Simulation summary

When gaseous Ir(Me-amd)(CO)⁺ (doublet, cation of: carbonyl(N,N'-dimethylacetamidinato)iridium) is calculated with ωB97X-D3(BJ), the length of the shortest bond between central Ir and ligand N is 1.870 Å, the longest Ir(center)–N(ligand) distance is 2.083 Å, the center-to-ligand Ir-C separation is 1.897 Å, the smallest C–Ir–N bond angle is 102 °, the ∠(C–Ir–N)_max is 167 ° and the angle subtended at Ir by two N atoms is 65 °.
We ran ωB97X-D3(BJ) on gaseous Ir(iPr-amd)⁻ (doublet, rearranged, anion of: (N,N'-diisopropylacetamidinato)iridium) (remark: a ground state's spin is unsure) and found that its smallest Ir–N separation is 1.980 Å.